First-principles data

compound; symmetry; functional; result
orthorhombic CrAlCaO4; Pnma, #62; HSE06; calculated direct band gap 5.07 eV
RbOCN; Ima2; r²SCANh; "calculated direct band gap 6.09 eV; crystal density 2.92 g cm⁻³; decomposition energy (negative if stable) 38 meV per atom"